Q: What does r²SCANh give for B2 CoHf?
A: The spin moment of Hf is 0.27 μB and the spin moment of Co is 1.65 μB.

Task: estimate the DFT (LDA) result for cubic Laves phase Co2Hf.
Answer: spin moment of Hf 0.00 μB and spin moment of Co 0.00 μB

Q: What does revPBE+D3 give for C15 HfZn2 (Fd-3m)?
A: The spin moment of Hf is 0.45 μB.

Task: estimate the LAK result for C14 HfMn2.
Answer: spin moment of Hf 0.30 μB and spin moment of Mn 3.69 μB